Simulation summary

Calculations on a Ga atom (neighbours O at 1.82, 1.84, 1.86 and 1.86 Å; nearest metal In at 2.95 Å; 3.3 Å from the defect) at an O vacancy holding one H (charge 0; as H on metal; the missing O was bonded to 2 In and 1 Ga; nearest metals Ga at 1.6 Å, In at 2.3 Å, In at 3.2 Å, Ga at 3.3 Å and In at 3.6 Å) in InGaZnO4 in a low-density amorphous state at 4.75 g/cm³ with HSE06 on r²SCAN geometries (remark: a learned potential made the glass; this form is never the stable one in HSE06) yield a s contribution to the local spin moment in the PAW sphere of 0.004 electrons, an on-site p spin magnetisation within the PAW radius of 0.007 electrons and a spin-up minus spin-down d occupation in the atom's PAW sphere of 0.002 electrons.